{"compound": "gas-phase oxidative addition Rh(C2H4)2(acac) + N2H4 → Rh(C2H4)2(acac)(NH2)2", "system": "acac: acetylacetonate", "method": "PBE0-D3(BJ)//ωB97X-D3(BJ)", "remark": "the same calculation in ωB97M-V missed its lab check on transition metals' reaction enthalpies", "enthalpy change of the reaction at 298 K [kJ mol⁻¹]": 36.6}
{"compound": "In_1 on clean GaAs(110)", "system": "without surface reaction", "method": "GGA-PBEsol", "remark": "the same calculation in r2SCAN+rVV10 missed its lab check", "energy required to remove the adatom from the surface to vacuum as a free atom [eV]": 2.08}
{"compound": "α-cristobalite SiO2(101) slab bearing 4.9 single silanols (≡Si-OH) per square nanometer of surface", "system": "band of the C-C stretch of CH3 bonded to C (one mode per cell) at the reacting site after the step O-SiMe3* + ZnEt2 → O-ZnEt* + SiMe3Et (earlier: SiMe3(NMe2) binds at O-H and loses NMe2 as HNMe2), in-plane cell area of 1.6 nm²", "method": "GGA-PBEsol", "remark": "not checked against measurements; the product may have lower forms; rough, from few k-points", "integrated IR absorption intensity per cell, summed over both in-plane polarisations [km/mol]": 11}
{"compound": "Al1 Ru1", "space_group": "Pm-3m", "system": "antimony diffusion via vacancies, initial Sb substitution on the Ru sublattice with an Ru vacancy, most stable pair places Sb on an Al site, chemical-potential bounds set by the pure elements or zero vacancy formation energy, no other compounds considered", "method": "optB86b-vdW on r²SCAN geometries", "remark": "the same calculation in r2SCAN missed its lab check; may not be converged with the cell's size; an upper bound; diffusion in real samples may be far faster", "activation energy of diffusion with equilibrium vacancies, Ru-rich [eV]": 3.91, "activation energy of diffusion with equilibrium vacancies, Al-rich [eV]": 2.65}